Calculated properties

GaB4AsP3Sb (space group P1)
functional: r2SCAN+rVV10+SOC
ΔHf: -0.2 eV atom⁻¹

GaZnNb4C2 (space group P-6m2)
functional: PBEsol+DMFT
largest persistent d-electron local moment in the paramagnet: 0.085 μ_B
maximum instantaneous local moment of a d shell: 1.706 μ_B
quasi-particle mass in units of the bare band mass: 1.081